Ba3CeCrS6 (R-3c) by r²SCAN+rVV10 -> splitting between the top valence band and the next same-spin band 0.04 eV, energy distance to the opposite-spin VBM 1.82 eV
monoclinic BaLa4Se5 (C2/m) by r²SCAN+rVV10 -> Ba-5d N(EF) per eV per Ba atom 0.48, La-5d N(EF) per eV per La atom 0.86, La-4f N(EF) per eV per La atom 0.21, Se-4p N(EF) per eV per Se atom 0.059
tetragonal Ba2Ca2BiPO (I4mm) by r²SCAN+rVV10 -> electron density-of-states effective mass 0.30 m_0, effective density of states in the conduction band at room temperature 4.2e+18 per cm³, energy offset of the second conduction band from the first 1.06 eV, hole effective mass mp* 0.31 m_0, mh* (DOS) 0.87 m_0, valence-band effective DOS at room temperature 2e+19 per cm³
tetragonal Cs4(SH)2Se (I4/mmm) by HSE06 hybrid DFT -> calculated lowest direct bandgap 3.10 eV, calculated SOC-corrected band gap 2.86 eV